r2SCAN predicts that an O atom (bonded to 2 Ga and 2 Zn; 3.50 Å from the defect) at interstitial H (charge +1; as a hydroxyl; nearest metals Zn at 2.2 Å, Zn at 2.4 Å, In at 2.6 Å, Zn at 2.6 Å and Ga at 2.9 Å) in a-In–Ga–Zn–O with cation ratio In:Ga:Zn = 1:3:2 (remark: such values missed their lab check; a learned potential made the glass) has a quadrupole coupling C_Q of ¹⁷O of -2.10 MHz and a field-gradient asymmetry η of 0.62. TASK on r2SCAN geometries gives diamond:Bi (Fd-3m host, 0.781% Bi occupancy of the C sites, 1.4×10²¹ dopants per cm³) (non-SOC calculation, ordered array of neutral impurities, host at its undoped r2SCAN lattice constants) (remark: not checked against measurements; its carriers are neither clearly free nor bound) a shift of the valence band edge on doping (aligned at the host's cores) of 0.187 eV, a spectral weight kept by the valence band edge of 81 %, a share of the valence band edge on Bi of 6.8 %, a shift of the conduction band edge on doping (aligned at the host's cores) of -0.102 eV, a spectral weight kept by the conduction band edge of 92 % and a share of the conduction band edge on Bi of 6.7 %. rev-vdW-DF2//r2SCAN+rVV10 predicts that the reaction Zn (adatom) + Ga (top layer) → Zn (top layer) + Ga (adatom) (an adatom's exchange into the top layer) on clean GaP (110) (periodic surface cell, 1.25 nm²) (remark: not checked against measurements) has a reverse barrier of 1.35 eV. r2SCAN+rVV10 predicts that Nb_2 on clean W-terminated WC(0001) (putative global minimum, unreacted with the surface) (remark: this method missed its lab check) has a binding energy per atom against isolated adatoms (positive if bound) of 0.20 eV, an energy to detach one atom as an isolated adatom of 0.40 eV, an energy per atom relative to the bulk metal of 0.77 eV and a binding energy per atom against free atoms (positive if bound) of 5.99 eV. binary-encounter-Bethe (BEB) theory on G0W0 levels//ωB97X-D3(BJ) gives gaseous SiCpF (name: (cyclopentadienyl)fluorosilicon) (remark: not checked against measurements) an electron energy at the peak of the ionization cross section of 74 eV. ωB97M-V//ωB97X-D3(BJ) gives gaseous P(SMe)2 (name: bis(methanethiolato)phosphorus) (remark: not checked against measurements) an adiabatic electron affinity of 1.71 eV. binary-encounter-Bethe (BEB) theory on G0W0 levels//ωB97X-D3(BJ) predicts that gaseous GaCl(NH2) (name: amidochlorogallium) (remark: this method missed its lab check) has a peak total electron-impact ionization cross section of 9.35 Å². RPBE + harmonic transition-state theory on rescaled rev-vdW-DF2 geometries and vibrations predicts that near-surface diffusion of atomic H into the Mo(100) slab (from the most stable absorbed state of H at depth ≤ 2.15 Å to that at depth 2.15–4.3 Å, at 1.3 atoms/nm², tunneling ignored) (remark: the same calculation in rev-vdW-DF2 missed its lab check) has a log10 of the rate constant in s⁻¹ (200 °C) of 9.5, a log10 of the rate constant in s⁻¹ (300 °C) of 10.2 and a log10 of the rate constant in s⁻¹ (400 °C) of 10.6.